DFT results

Ge$_3$Si$_2$Sn (I-4m2, tetragonal), $\mathrm{Sb_{Sn}}$ center, 1 in 5
functional: PET-OMat-S (machine-learned potential)
ΔE$_{sub}$: 0.3 eV

(1 1 0) IrSn$_4$ surface (Ccce, orthorhombic), 5.6 Å film
functional: r2SCAN meta-GGA
near-Fermi-level density of states (DOS, window half-width ≈ 0.2 eV): 0.503 states/eV per atom